- isolated S⁰–Ar⁰ atom pair, energies in the center-of-mass system, classical scattering by the repulsive branch of the lowest state identified: scalar-relativistic CCSD(T) (remark: not checked against measurements; less sure, as one determinant describes the pair poorly) transport cross section at 3000 eV 0.356 Å²
- the gas-phase dissociative ionization e⁻ + CF3CO → CF2CO⁺ + F + 2 e⁻, parent molecule: trifluoroacetyl radical: B2GP-PLYP-D3(BJ)//ωB97X-D3(BJ) (remark: not checked against measurements) E_th (thermochemical, 0 K) 13.11 eV
- wurtzite AlN(0001) film sandwiched between two Ir(001) electrodes under short-circuit boundary conditions, 8-cation-plane slab, fcc Ir epitaxially strained to the slab, atomically abrupt contacts, no domain walls: LDA on r2SCAN+rVV10 geometries (remark: the same calculation in HSE06 missed its lab check) electron SBH at the interface on the tail side of the polarization vector 2.73 eV, n-type Schottky barrier with polarisation pointing towards the interface 3.20 eV, hole injection barrier at the electrode from which the polarization points away 1.61 eV, E_F − E_V at the interface that the polarisation points towards 1.14 eV
- gamma2′-AuCd: RPBE + Boltzmann transport (remark: the same calculation in r2SCAN missed its lab check) phonon-limited electrical resistivity along a at 373 K 11.8 μΩ·cm, ρ_ph along the b axis at 373 K 14.3 μΩ·cm, ρ_ph along the c axis at 373 K 14.0 μΩ·cm, orientationally averaged phonon-limited resistivity at 373 K 13.3 μΩ·cm
- HBr adsorbed on Si(111), with one CH3 on each top Si atom, coverage 0.87 per nm², intact: r2SCAN+rVV10 (remark: not checked against measurements) E_ads (negative for stable adsorption) -0.15 eV
- adsorbed AlH2F on Al/Rh-terminated RhAl(110): rev-vdW-DF2 (remark: this method missed its lab check) adsorption energy (negative values indicate binding) -3.07 eV, formation energy E_f with respect to solid aluminum and gaseous HF and H2 -3.51 eV
- gaseous SiH3(OiPr), name: isopropoxysilane: binary-encounter-Bethe (BEB) theory on Hartree-Fock orbitals with an ωB97M-V threshold (remark: not checked against measurements) 100 eV total electron ionisation (EI) cross-section 12.8 Å², 200 eV total electron ionisation (EI) cross-section 10.3 Å², 500 eV total electron ionisation (EI) cross-section 6.02 Å², 1000 eV total electron ionisation (EI) cross-section 3.65 Å²
- monoclinic HfO2, Ag_{i} defect, ground-state configuration in each charge state: r2SCAN (remark: the supercell may bias an open shell's anisotropy; not checked against measurements) lowest principal value of the elastic dipole tensor for q = +2, E_F = E_VBM (positive = expansive) 6.7 eV, second-largest principal value of the elastic dipole tensor P_ij at q = +2 with the Fermi level at the valence band edge (positive sign for expansion) 17.5 eV, largest eigenvalue of the defect force-dipole tensor at charge +2, with the Fermi level at the valence band edge (positive when the defect expands the lattice) 19.9 eV
- β-Si3N4(0001) (NH2: 6.0 nm⁻², NH: 6.0 nm⁻²), band of the scissor of NH2 bonded to Si (6 modes per cell) at the reacting site after the step N-MoF5* + N2H4 → N-MoF4(NHNH2)* + HF (earlier: MoF6 binds at N-H and loses F as HF; one surface proton had also moved), 1.5 nm² per periodic cell: PBEsol (remark: not checked against measurements; the product may have lower forms) IR intensity per cell with the field normal to the surface 120 km/mol
- freestanding ZrO2 membrane with (001) faces and 6 cation layers, derived from the tetragonal P42/nmc polymorph, indexed using lattice parameters 3.6, 3.6 and 5.2 Å, applied biaxial strain of +1.5%, nothing adsorbed: HSE06 on r2SCAN+rVV10 geometries (remark: this method missed its lab check; it may have no barrier to the lower form; only metastable; the k-mesh can miss a band edge) ionisation potential from the bulk valence band maximum averaged over the two faces 8.59 eV
- Zn in place of one Mo atom 2.3 Å below the stepped Mo(321) surface: RPBE on rescaled rev-vdW-DF2 geometries (remark: the same calculation in rev-vdW-DF2 missed its lab check on pure metals) E_sub (Zn replacing Mo, solid Zn and Mo as references) 0.70 eV, E_segr from a like site at 4.0 Å depth to this site (negative if exothermic) 0.13 eV
- amorphous SiO2 with 4.1 OH per nm², reaction Ru(dmbd)(CO)3 → Ru(dmbd)(CO)2* + CO (Ru(dmbd)(CO)3 = tricarbonyl(2,3-dimethylbutadiene)ruthenium) at a full inhibitor layer of (dimethylamino)trimethylsilane (bound by SiMe3(NMe2) + H* → SiC3H9* + C2H7N; 2.8 per nm²), less one molecule per cell,, 1.45 nm² cell, gas at 10 Pa: transition-state theory on HSE06-D3(BJ)//r2SCAN+rVV10 (remark: not checked against measurements; from a constrained structure, not a true saddle; one patch of a glass that a learned potential made; the constraint may raise the top; the slab has a lower form; the true top may be higher; with estimated vibrations) log10 of the forward rate constant from the adsorbed state (s⁻¹) at 250 °C -16.5
- tetragonal (P4mm) PbTiO3(001) sandwiched between SrO-terminated SrRuO3(001) electrodes under short-circuit conditions, 17 cation planes thick, ending in TiO2, cubic perovskite SrRuO3 strained to fit the film, abrupt single-domain model, at the interface that the polarization points toward: r2SCAN+rVV10 (remark: not checked against measurements) interface distance d from the film's terminal cations to the electrode's first atomic layer 1.93 Å, buckling of the first electrode layer 0.20 Å, Bader charge per unit area of the electrode half nearer the interface 0.33 e/nm², average Bader charge of the film's outermost O atoms -1.29 e, maximum height of the film's O atoms above its outermost cation plane -0.13 Å
- amorphous Al2O3 with 7.2×10¹⁴ OH/cm², reaction [C4H9O3P]H* + Ru(EtCp)2 → [C4H9O3P]Ru(EtCp)* + EtCpH (Ru(EtCp)2 = bis(ethylcyclopentadienyl)ruthenium) at a full inhibitor layer of butylphosphonic acid (bound by BuPO3H2 + OH* → PC4H10O3* + H2O; 5.4 per nm²), less one molecule per cell,, in-plane cell area 1.11 nm²: r2SCAN+rVV10 (remark: one patch of a glass that a learned potential made; the reference layer relaxed to a lower form; the slab has a lower form) reacting H-C distance at the transition state 1.35 Å, reacting Ru-O distance at the transition state 2.21 Å, reacting O-H distance at the transition state 1.28 Å, reacting ruthenium–carbon distance at the transition state, shortest of 5 2.27 Å, transition-state Ru···C separation, maximum of 5 reacting pairs 3.21 Å
- ThCr2Si2-type BaRu2As2 [No. 139], r2SCAN-relaxed structure: r2SCAN + spin-orbit coupling G/A (ballistic) across (001) 0.203 ×10¹⁵ S/m², G/A (ballistic) across (100) 0.309 ×10¹⁵ S/m², G/A (ballistic) across (110) 0.300 ×10¹⁵ S/m², G/A (ballistic) across (101) 0.304 ×10¹⁵ S/m², G/A (ballistic) across (111) 0.295 ×10¹⁵ S/m²
- (0001)-oriented wurtzite GaN between short-circuited nitrogen-terminated ZrN(111) electrodes, 8 cation layers, mismatch taken up by straining the rock-salt ZrN, abrupt interfaces, no domain walls: PBEsol on r2SCAN+rVV10 geometries (remark: the same calculation in r2SCAN+rVV10 missed its lab check; carriers spilled into the film in r2SCAN+rVV10, so barriers and fields reflect a pinned band edge, not the interface; includes any change in the interface's bonding) Δφ_Bn on switching P from pointing toward the electrode to pointing away from it -1.09 eV